We ran DFT-PBEsol on Al<sub>6</sub>InN<sub>7</sub> (R3m) and found that its v<sub>t</sub> (polycrystal) is 5.044 km s⁻¹ and its Θ<sub>D</sub> (elastic) is 748.2 K. We ran DFT (LDA) on InAl3As2Sb2 (R3m) (-3% biaxial strain in the (0001) plane) and found that its E<sub>strain</sub> is 20.63 meV atom⁻¹ and its average in-plane stress (σ<sub>xx</sub> + σ<sub>yy</sub>)/2 (tensile > 0) is -4.310 GPa. We ran DFT-PBEsol on ordered LaAlSe<sub>1.5</sub>S<sub>0.5</sub> (Pm) and found that its G<sub>VRH</sub> is 41.60 GPa, its E<sub>Hill</sub> is 102.9 GPa, its highest Γ-point phonon frequency of the simulation cell is 338.7 1/cm, its Poisson's ratio (Hill) is 0.236, its longitudinal sound velocity v<sub>l</sub> (polycrystalline) is 4.682 km s⁻¹ and its v<sub>t</sub> (polycrystal) is 2.751 km s⁻¹. We ran DFT-HSE06 on InAlPAs (Pmm2) (remark: without LO-TO splitting) and found that its top zone-centre optical mode is 417 1/cm. When Hf<sub>2</sub>S<sub>6</sub>Ti (P-3m1) (under biaxial strain of +1% in the (0001) plane) is calculated with HSE06+D3, the lowest zone-center optical phonon frequency (negative if imaginary) is 15.99 1/cm. We ran DFT-HSE06 on Fe<sub>3</sub>GaSn<sub>2</sub> (P6/mmm) and found that its cell volume per atom is 17.9 Å³ per atom. When BeMg3SeTe3 (P3m1) is calculated with DFT-PBEsol, the direction-averaged hole mass m<sub>h</sub> (harmonic mean) is 0.444 m_e, the G<sub>VRH</sub> is 15.00 GPa, the E<sub>Hill</sub> is 40.25 GPa, the c<sub>11</sub> is 61.86 GPa and the c<sub>12</sub> is 31.32 GPa. We ran r²SCAN0 on InP (+2.4% strain along the [110] axis, no transverse cell relaxation) and found that its calculated minimum direct band gap is 2.043 eV. Experiment gives unstrained InP (F-43m) a band gap of 1.35 eV (300 K). When PdNi2Sn4 (R-3m) (at 12 GPa) is calculated with MACE-MPA-0 (machine-learned potential) (remark: without LO-TO splitting), the top zone-centre optical mode is 243 1/cm. We ran DFT-HSE06 on HfN<sub>2</sub>Zn (I-42d) and found that its calculated E<sub>g</sub> is 3.24 eV. When V2Al (Cmcm) (at 6 GPa) is calculated with DFT-HSE06, the cell volume per atom is 13.2 Å³ per atom. We ran DFT-PBEsol on C<sub>4</sub>Ta<sub>2</sub>VW (Amm2) and found that its bulk modulus is 318 GPa.